- diamond cubic elemental silicon, copper on a lattice site, spin-polarized, total moment 0 μB at charge state -1 and 1 μB at charge state -2: DD-r2SCAN (remark: the spin is unsure) transition level above valence band (-1/-2) 0.93 eV, transition level below conduction band (-1/-2) 0.22 eV [measured: Si (Fd-3m): defect level below the conduction band = 0.16 eV (for Cu, double acceptor, substitutional)]